Computed values

transition-state theory on optB88-vdW//r²SCAN+rVV10 gives the reaction N-H* + SiMe3(NEt2) → N-SiMe3* + HNEt2 (SiMe3(NEt2) = (diethylamino)trimethylsilane) on a-Si$_{3}$N$_{4}$ slab terminated by NH$_{2}$ (4.3 nm⁻²) and NH (4.3 nm⁻²) (lateral cell area 1.16 nm², under 10 Pa of gas) (remark: r2SCAN+rVV10 missed its lab check on sticking probabilities; its edge-sharing tetrahedra may be unusually reactive; one patch of a glass that a learned potential made; the slab has a lower form) a k$_{B}$ T² d ln k/dT for the reaction from the adsorbed state at 250 °C of 1.49 eV, a log10 of the first-order rate constant for reaction of the adsorbed species, in s⁻¹, at 250 °C of -3.7, a log10(k_−1/s⁻¹) for the reverse step at 250 °C of -5.1 and a log10 of the fraction of impinging molecules that react at 250 °C of -13.3.

transition-state theory on r²SCAN+rVV10 gives the reaction C3H9Si* + H2 → C3H10Si + H* at a full inhibitor layer of (dimethylamino)trimethylsilane (bound by SiMe3(NMe2) + H* → SiC3H9* + C2H7N; 2.8 per nm²) on a-SiO$_{2}$ slab with 4.1 surface OH per nm² (lateral cell area 1.45 nm², under 10 Pa of gas) (remark: this method missed its lab check on layers' densities and losses; one patch of a glass that a learned potential made; the slab has a lower form) a k$_{B}$ T² d ln k/dT for the reaction from the adsorbed state at 250 °C of 2.45 eV, a log10 A (s⁻¹), reaction from the adsorbed state, 250 °C of 9.1, a log10 of the first-order rate constant for reaction of the adsorbed species, in s⁻¹, at 250 °C of -14.5, a log10(k_−1/s⁻¹) for the reverse step at 250 °C of -2.9 and a log10 of the fraction of impinging molecules that react at 250 °C of -26.4.

transition-state theory on ωB97M-V//r²SCAN+rVV10 gives the reaction O-H* + AlMe2(OiPr) → O-AlMe2* + iPrOH (AlMe2(OiPr) = isopropoxodimethylaluminium) at a full inhibitor layer of (dimethylamino)trimethylsilane (bound by SiMe3(NMe2) + H* → SiC3H9* + C2H7N; 2.7 per nm²) on a-Al$_{2}$O$_{3}$ slab with 7.2 surface OH per nm² (lateral cell area 1.11 nm², under 10 Pa of gas) (remark: not checked against measurements; from a constrained structure, not a true saddle; one patch of a glass that a learned potential made; the slab has a lower form; the top may be a constrained point on the way into the layer; with estimated vibrations) a k$_{B}$ T² d ln k/dT for the reaction from the adsorbed state at 250 °C of 0.96 eV, a log10 of the first-order rate constant for reaction of the adsorbed species, in s⁻¹, at 250 °C of 3.8, a log10(k_−1/s⁻¹) for the reverse step at 250 °C of 1.5 and a log10 of the fraction of impinging molecules that react at 250 °C of -6.0.

transition-state theory on rev-vdW-DF2//r²SCAN+rVV10 predicts that the reaction Ru(tmm)(CO)3 → C7H5O3Ru* + H* (by C-H scission; Ru(tmm)(CO)3 = tricarbonyl(trimethylenemethane)ruthenium) at a full inhibitor layer of ethanethiol (bound by EtSH → C2H5S* + ½ H2; 6.3 per nm²) on Ru(0001) (clean surface) (lateral cell area 1.57 nm², under 10 Pa of gas) (remark: not checked against measurements; a higher saddle may lie on the way; the inhibitors move aside, over an unknown barrier; with estimated vibrations) has a k$_{B}$ T² d ln k/dT for the reaction from the adsorbed state at 250 °C of 2.96 eV, a log10 of the first-order rate constant for reaction of the adsorbed species, in s⁻¹, at 250 °C of -16.1, a log10(k_−1/s⁻¹) for the reverse step at 250 °C of 6.2 and a log10 of the fraction of impinging molecules that react at 250 °C of -32.0.

transition-state theory on r²SCAN+rVV10 gives the reaction Mo(NtBu)2(NMe2)2 → Mo(NtBu)2(NMe2)* + NMe2* (Mo(NtBu)2(NMe2)2 = bis(tert-butylimido)bis(dimethylamido)molybdenum) at a full inhibitor layer of (dimethylamino)trimethylsilane (bound by SiMe3(NMe2) → SiC5H14N* + ½ H2; 2.0 per nm²), less one molecule per cell, on bare W(110) (1.48 nm² cell, gas at 10 Pa) (remark: not checked against measurements; an unconfirmed saddle; the inhibitors move aside, over an unknown barrier; with estimated vibrations) a k$_{B}$ T² d ln k/dT for the reaction from the adsorbed state at 250 °C of 0.29 eV, a log10 A (s⁻¹), reaction from the adsorbed state, 250 °C of 13.1, a log10 of the first-order rate constant for reaction of the adsorbed species, in s⁻¹, at 250 °C of 10.3, a log10(k_−1/s⁻¹) for the reverse step at 250 °C of 8.0 and a log10(r$_{fwd}$ / s⁻¹) per site at 250 °C, reverse reaction neglected of 4.1.